At the ωB97M-V/C-PCM//B3LYP-D4 with no outer waters level, [Rh(NH3)2(H2O)4]³⁺(aq) + NH3(aq) ⇌ [Rh(NH3)3(H2O)3]³⁺(aq) + H2O (remark: the same calculation in ωB97M-V/SMD missed its lab check) shows a log10 of the binding constant at 25 °C of 13.6.
At the r2SCAN on HSE06 geometries level, interstitial Mo in wurtzite GaN (P63mc) (charge +3, spin 3/2, about Cs symmetry, nucleus: N with 4 Ga at 2.02 to 2.07 Å and 1 Mo at 2.19 Å, 2.19 Å from the atom with the most spin, mean of 2 alike) (remark: in a test radical the isotropic part was over 25% off the all-electron value) shows an isotropic ¹⁴N hyperfine coupling a of 3.56 MHz and an axial ¹⁴N hyperfine coupling b (A∥ = a + 2b) of -0.87 MHz.
According to HSE06 (partly with r2SCAN force constants) + T-matrix, Cd_Si in 3C-SiC (charge state -2) (remark: not checked against measurements; the defect's scattering is probably a little low; a charged defect's resonance can depend on the cell's size; from a small supercell, whose images affect the defect strongly) has a lowest resonant phonon-scattering frequency (sharp or broad, from the scattering phase shifts) of 4.1 THz.
According to r2SCAN, an O atom (bonded to 2 In and 1 Ga; 3.50 Å from the defect) at interstitial H (charge +1; as a hydroxyl; nearest metals Ga at 2.6 Å, Ga at 2.6 Å, In at 2.7 Å, Zn at 2.8 Å and Ga at 2.8 Å) in amorphous InGaZnO_x (In/Ga/Zn molar ratio 2/3/1) (remark: not checked against measurements; a learned potential made the glass; includes a lasting rearrangement of the glass; without the cell's charged background, about 0.2 eV higher per unit of positive charge; with the core hole its sign may differ) has an initial-state O 1s binding-energy shift (relative to its element's mean in the defect-free film) of -0.42 eV and an initial-state O 1s binding-energy shift (relative to the same atom without the defect) of 0.02 eV.
At the LAK on r2SCAN geometries level, a Zn atom (bonded to 3 O and 1 H; to 4 O without the defect; 1.73 Å from the defect) at an O vacancy holding one H (charge +1; as H on metal; the missing O was bonded to 1 Ga and 3 Zn; nearest metals Zn at 1.9 Å, Zn at 1.9 Å, Ga at 2.4 Å, Zn at 3.0 Å and Ga at 3.4 Å) in amorphous InGaZnO_x (In/Ga/Zn molar ratio 1/3/2) (remark: such values missed their lab check; a learned potential made the glass) shows a quadrupole coupling C_Q of ⁶⁷Zn of -12.2 MHz.
According to r2SCAN ΔSCF, an O atom (of a hydroxyl; neighbours Zn at 2.09 Å (which has 4 O), In at 2.19 Å (6 O), In at 2.36 Å (6 O); H at 0.987 Å; 0.99 Å from the defect) at interstitial H (charge -1; as a hydroxyl; nearest metals Zn at 2.5 Å, Ga at 2.7 Å, In at 2.7 Å, Zn at 2.7 Å and In at 2.9 Å) in amorphous In-Ga-Zn oxide (In:Ga:Zn = 3:1:1) (remark: a learned potential made the glass; it may ionize in a larger cell; metals trap two of the electrons, and in HSE06 such forms are almost never as stable as charge +1; without the cell's charged background, about 0.2 eV higher per unit of positive charge) has a core-level O 1s binding-energy shift (relative to its element's mean in the defect-free film) of 0.40 eV.
At the r2SCAN ΔSCF on r2SCAN+rVV10 geometries level, a C atom (bonded to 3 H and C; one of 2 alike) of intact adsorbed Hf(MeCp)2Me(OMe) on amorphous Al2O3 with 7.2 OH per nm² (coverage 0.45 per nm²) (remark: not checked against measurements; one small patch, and a learned potential made the glass; the surface is metastable, as it has a lower form; a bond of the surface opens) shows a core-level C 1s binding-energy shift (relative to C bonded to 3 H and C in gaseous Hf(MeCp)2Me(OMe)) of -0.48 eV, an initial-state part of the C 1s shift (relative to C bonded to 3 H and C in gaseous Hf(MeCp)2Me(OMe)) of 0.19 eV and a final-state (screening) part of the C 1s shift (relative to C bonded to 3 H and C in gaseous Hf(MeCp)2Me(OMe)) of -0.67 eV.
At the r2SCAN molecular dynamics level, one impact of a neutral 25 eV Ar atom on β-Si3N4(0001) with 6.0 NH2 and 6.0 NH per nm², after 4.0 exchanges per nm² of NH2 for F (incident along the normal, on a line that passes 1.43 Å from F 0.2 Å below the top and 1.64 Å from H 0.8 Å below the top, slab at 0 K) (remark: not checked against measurements; one trajectory, not a mean) shows a kinetic energy of the reflected Ar of 2.69 eV, a share of its energy that the reflected Ar keeps of 10.8 %, an exit angle of the reflected Ar (from the normal) of 20 degrees and a scattering angle of the reflected Ar (from its incident direction) of 160 degrees.